Calculated properties

With ωB97M-V/SMD//B3LYP-D4, we obtain for aq. HO2⁻ oxidation of SiH(OH)2-SiH3 (Si-Si bond, Si cluster model) (explicit solvation by 3 extra waters, 1 molar etchant, oxidation in more than one elementary step) (remark: this method missed its lab check) a ΔG‡ at 25 °C (maximum rise in G from the reactants or any prior minimum) of 28.4 kJ mol⁻¹ and a log10 of the per-bond transition state theory rate in s⁻¹ at 25 °C in 1 M etchant of 7.8.
With LC-ωPBE-D3(BJ)/SMD//B3LYP-D4, we obtain for the aqueous cleavage of the Si-O bond of Si(SiH3)3-OH (a cluster model of silicon) by F⁻ (3 additional explicit water molecules, 1 M etchant, associative mechanism) (remark: this method missed its lab check) a ΔG‡ at 25 °C (maximum rise in G from the reactants or any prior minimum) of 87.4 kJ mol⁻¹ and a log10 of the per-bond transition state theory rate in s⁻¹ at 25 °C in 1 M etchant of -2.5.
With ωB97M-V/C-PCM//B3LYP-D4, we obtain for the aqueous cleavage of the B-O bond of [B(OH)F2-OSiH3]⁻ (a cluster model of borosilicate glass) by H3PO4 (3 further explicit waters, etchant at 1 mol/L, an alternative to the lowest path found, direct path with no adduct) (remark: this method missed its lab check) a ΔG‡ at 25 °C (maximum rise in G from the reactants or any prior minimum) of 83.1 kJ mol⁻¹.
Calculations on the aqueous cleavage of the Si-C bond of Si(OH)F2-CH2SiH3 (a cluster model of SiC or SiCO) by HF (3 further explicit waters, etchant at 1 mol/L, associative path) with PBE0-D3(BJ)/SMD//B3LYP-D4 (remark: this method missed its lab check) yield a ΔG‡ at 25 °C (maximum rise in G from the reactants or any prior minimum) of 144.9 kJ mol⁻¹ and a log10 of the per-bond transition state theory rate in s⁻¹ at 25 °C in 1 M etchant of -12.6.